Calculated properties

- substitutional Rh atom in the topmost atomic layer of the stepped Ir(211) surface: rev-vdW-DF2 height h of Rh above the top atoms of the bare surface 0.03 angstrom, off-site relaxation distance of rhodium 0.03 angstrom, nearest Rh–Ir separation 2.64 angstrom, partial charge on Rh from Bader analysis 0.05 e, largest host-lattice atomic displacement u_max 0.03 angstrom